Simulation summary

Crystal	Symmetry	System	Functional	Remark	Electron affinity [eV]	observed
BN (boron nitride)	P-6m2	nanosheet, 3-layer	HSE06	-	0.84	BN (cubic, F-43m): electron affinity = -0.3 eV
WSeS (tungsten sulfoselenide)	-	nanosheet	r2SCAN	doubtful	3.50	-
SnGeSi	P3m1	(11-20) slab, H-terminated 8.3 Å slab	PBEsol	-	3.55	-
In5N2As3	R3m	(11-20) surface, 4.0 Å film	PBEsol	-	3.87	-
wurtzite gallium phosphide	-	(10-10) slab, 10.1 Å slab	PBE+D3(BJ)+SOC	-	3.79	GaP (F-43m): electron affinity = 4 eV (300 K)
SnSO4 (stannous sulfate)	Pnma	nanosheet, 1 ML	HSE06@PBE	-	3.37	-
zincblende zinc telluride	-	(110) slab, 19.7 Å slab	PBEsol	-	3.85	ZnTe (zincblende, F-43m): electron affinity = 3.53 eV
magnesium zinc sulfide (MgZn2S3)	Cm	(010) slab, 17.2 Å slab	HSE06@PBE	-	2.89	-
wurtzite cadmium telluride	-	(10-10) slab, 7.9 Å slab	PBEsol	-	3.67	CdTe (cubic, F-43m): electron affinity = 4.28 eV
BAs (boron arsenide)	-	nanosheet	PBE	-	4.16	-
Te2As2S	C2/m	(010) slab, 3.9 Å slab	PBE	-	4.17	-
2H beta-gallium selenide	-	nanosheet, 3-layer	PBE0@PBE	-	3.35	GaSe (phase not stated): electron affinity = 3.35 eV
InGaTe2	Pm	sheet, 1 layer	PBE+D3(BJ)	-	3.88	-
beta-HfNBr	R-3m	sheet, 1 layer	r²SCAN+rVV10	-	4.24	-
Hg3S2Te	P3m1	(11-20) slab, 8.5 Å slab	HSE06	-	4.22	-
indium gallium antimonide (In2GaSb3)	I-4m2	(100) slab, 4.6 Å slab	HSE06	-	3.85	-
alpha-tin monoxide	-	nanosheet, 1 ML	r²SCAN+D3(BJ)	-	2.37	SnO (P4/nmm): electron affinity = 3.8 eV (printed film about 4 nm thick, UPS)
CdPSe3	R-3	nanosheet, 2-layer	LDA	-	4.53	-
Mg2SnSiN4	I-4	(100) slab, 4.7 Å slab	PBEsol	-	3.56	-
NbVO5	Cm	(010) surface, 3.7 Å film	PBEsol	-	4.63	-
CsCl-type TlI	Pm-3m	(110) surface, 5.9 Å film	r2SCAN	-	3.37	TlI (Cmcm): electron affinity = 3 eV (p-type)
magnesium cadmium chloride (MgCdCl4)	C2/m	nanosheet, 2-layer	r2SCAN	-	3.48	-
Sb4Se3Te3	C2/m	sheet, 2 layers	PBE+D3	-	4.35	-
CdHgSeTe	P3m1	(11-20) surface, 9.1 Å film	LDA	-	4.72	-